Calculated properties

- gas-phase reaction TeCl(NHtBu) → TeCl + NHtBu: a collision-limit estimate on CCSD(T)//PBE0-D3(BJ) (remark: not checked against measurements; spin-orbit coupling is treated only roughly) upper bound on log10(k∞/s⁻¹) at 200 °C -6.1, upper bound on log10(k∞/s⁻¹) at 300 °C -1.8, upper bound on log10(k∞/s⁻¹) at 400 °C 1.2
- gas-phase reaction [GaH3]2 → 2 GaH3: a collision-limit estimate on PBE0-D3(BJ) (remark: not checked against measurements) upper bound on log10(k∞/s⁻¹) at 200 °C 4.5, upper bound on log10(k∞/s⁻¹) at 300 °C 6.6, upper bound on log10(k∞/s⁻¹) at 400 °C 8.0
- gas-phase reaction CoBr2 → CoBr + Br: a collision-limit estimate on CCSD(T)//PBE0-D3(BJ) (remark: not checked against measurements; a large T1 diagnostic) upper bound on log10(k∞/s⁻¹) at 200 °C -24.6, upper bound on log10(k∞/s⁻¹) at 300 °C -17.4, upper bound on log10(k∞/s⁻¹) at 400 °C -12.4
- gas-phase reaction ClF3 → ClF2 + F: a collision-limit estimate on r2SCAN-D4//PBE0-D3(BJ) (remark: not checked against measurements) upper bound on log10(k∞/s⁻¹) at 200 °C -3.8, upper bound on log10(k∞/s⁻¹) at 300 °C -0.1, upper bound on log10(k∞/s⁻¹) at 400 °C 2.5
- gas-phase reaction AuCl(thf) → AuCl + THF, thf: tetrahydrofuran: a collision-limit estimate on r2SCAN-D4//PBE0-D3(BJ) (remark: not checked against measurements) upper bound on log10(k∞/s⁻¹) at 200 °C 1.7, upper bound on log10(k∞/s⁻¹) at 300 °C 4.5, upper bound on log10(k∞/s⁻¹) at 400 °C 6.4
- the gas-phase reaction BCl3(PMe3) → BCl3 + PMe3: a collision-limit estimate on CCSD(T)//PBE0-D3(BJ) (remark: not checked against measurements) upper bound on log10(k∞/s⁻¹) at 200 °C 5.3, upper bound on log10(k∞/s⁻¹) at 300 °C 7.6, upper bound on log10(k∞/s⁻¹) at 400 °C 9.1
- gas-phase reaction ScMe3 → ScMe2 + Me: a collision-limit estimate on r2SCAN-D4//PBE0-D3(BJ) (remark: not checked against measurements) upper bound on log10(k∞/s⁻¹) at 200 °C -12.2, upper bound on log10(k∞/s⁻¹) at 300 °C -7.1, upper bound on log10(k∞/s⁻¹) at 400 °C -3.6
- the gas-phase reaction GeMe3(SiH3) → GeMe3 + SiH3: a collision-limit estimate on ωB97M-V//PBE0-D3(BJ) (remark: not checked against measurements) upper bound on log10(k∞/s⁻¹) at 200 °C -15.4, upper bound on log10(k∞/s⁻¹) at 300 °C -9.5, upper bound on log10(k∞/s⁻¹) at 400 °C -5.4